- gas-phase reaction SnMe3(NEt2) → SnHMe3 + EtN=CHMe: CCSD(T)//PBE0-D3(BJ) (remark: not checked against measurements) one-step enthalpic barrier at 298 K 246.7 kJ/mol
- TiN(100), N/Ti-terminated: NHNH* → 2 NH*: optB88-vdW//rev-vdW-DF2 (remark: not checked against measurements) reaction energy with each species adsorbed separately -0.16 eV
- cerium-alloyed rutile TiO2 containing 4 Ce in place of Ti per 8 formula units, single quasi-random cell, stress σ = 0, SG P1, a ≤ b (ideal rutile axes): PBEsol on r2SCAN+rVV10 geometries (remark: this method missed its lab check; the rutile cell is partly reconstructed) high-frequency dielectric constant along a 6.46, ion-clamped dielectric constant along b 6.66, c-axis electronic dielectric constant 7.66
- carbon (No. 227), relaxed [100] tensile loading at a fixed hydrostatic pressure of −2 GPa, stress and strain measured from equilibrium at that pressure: DFT (PBEsol) true stress σ at a tensile strain of 15% 131.6 GPa, true stress σ at a tensile strain of 17.5% 147.8 GPa, true stress σ at a tensile strain of 20% 161.9 GPa, true stress σ at a tensile strain of 22.5% 174.2 GPa, true stress σ at a tensile strain of 25% 184.8 GPa, true stress σ at a tensile strain of 27.5% 193.5 GPa
- methylated a-SiO2 (SiOCH model) with 2.8 Si-CH3 and 1.4 OH per nm², chlorotrimethylsilane adsorbed, 1.45 nm² supercell: r2SCAN+rVV10 (remark: one patch of a glass that a learned potential made; the slab may have a lower form) change in the cell's dipole moment on adsorption (positive if its positive end points outward) 0.11 e Å, ZPE correction to the adsorption energy 0.02 eV, harmonic adsorption entropy at 250 °C and 1 bar -156 J/(mol K)
- Zr-O bond breaking by HBr(aq) in ZrO2 modeled as a Zr(OH)3-OZr(OH)3 cluster, 3 additional explicit water molecules, 1 M preassociated etchant, incoming ligand binds to the metal first: B3LYP-D4/C-PCM (remark: this method missed its lab check; the metal has fewer neighbors than in many solids, so may react far more easily than its film; the metal may hold too few waters; ωB97M-V's barriers on metals are below measured ones; forms with a further bridge, which can be much lower, were left out) ΔG at 25 °C from the lower to the upper of the two points defining the ωB97M-V barrier 49.4 kJ/mol
- amorphous Ga2O3, Ga atom (neighbours O at 1.80, 1.84, 1.87 and 1.88 Å; nearest metal Ga at 3.13 Å; 4.11 Å from the defect) at an O vacancy (charge +1; the missing O was bonded to 3 Ga; nearest metals Ga at 1.6 Å, Ga at 2.8 Å, Ga at 2.9 Å, Ga at 3.2 Å and Ga at 3.3 Å): HSE06 on r2SCAN geometries (remark: not checked against measurements; a learned potential made the glass; this method's Ga and In couplings were 30 to 70% too small in two measured radicals; the isotropic part lacks core polarization; this form is never the stable one in HSE06) isotropic component of the ⁶⁹Ga hyperfine coupling tensor 122 MHz, principal ⁶⁹Ga hyperfine coupling constant of smallest magnitude 117 MHz, principal ⁶⁹Ga HFCC (middle in magnitude) 118 MHz, ⁶⁹Ga hyperfine tensor eigenvalue of greatest magnitude 130 MHz
- a-Al2O3 with an OH site density of 7.2 sites/nm², reaction O-H* + CoCp2 → O-Co(C5H5)* + CpH (CoCp2 = bis(cyclopentadienyl)cobalt), 1.11 nm² supercell: rev-vdW-DF2//r2SCAN+rVV10 (remark: not checked against measurements; its electronic state is in doubt; one patch of a glass that a learned potential made; the slab has a lower form) overall reaction energy, separated reactants to separated products 1.44 eV, desorption energy E_des of the gas-phase product 1.32 eV
- Al(CH3)3* + TiCl4* → Al(CH3)3Cl* + TiCl3* on Al3Ti(110) (Al termination): harmonic transition-state theory on r2SCAN+rVV10//rev-vdW-DF2 (remark: the same calculation in rev-vdW-DF2 missed its lab check on barriers; may include the slab's own magnetism; further bonds break past the saddle) log10 of the reverse rate constant in s⁻¹ at 300 °C, per site at unit coverages 5.3
- electron-impact ion-pair formation from gas-phase Ir(NH2)3 yielding Ir(NH2)2⁺ and NH2⁻: B2GP-PLYP-D3(BJ)//ωB97X-D3(BJ) (remark: not checked against measurements; a ground state's spin is unsure) thermochemical threshold at 0 K 10.83 eV
- gas-phase protolysis MnCp2 + N2H4 → Mn(NH2NH)Cp + CpH: ωB97X-D3(BJ) second reactant's reacting H–N bond length 1.02 Å, Mayer bond order in reactant 2 of the H–N bond involved in the reaction 0.99
- Ag_2 cluster on Ru(0001) with a 1/4 ML (2×2) O overlayer in hcp hollow sites, lowest-energy structure lying parallel to the surface: r2SCAN+rVV10 (remark: the slab's magnetism may be an artefact) closest Ag···Ag contact within the cluster 2.72 Å, shortest adsorbate–Ru(surface) distance 2.73 Å, Q_Bader of the cluster 0.25 e, net spin magnetisation of the cluster by Hirshfeld partitioning 0.0 μB, E_adh, frozen free-cluster reference (positive = bound) 3.66 eV